Simulation summary

At the r2SCAN meta-GGA level, the bcc W Σ3 (111)[1-10] symmetric tilt GB with Mg at the boundary (solute coverage 1.44 atoms/nm²) (remark: this method missed its lab check) shows a ΔE_seg of the lowest-energy segregation site vs. the most stable bulk W site (negative = favourable) of -0.77 eV.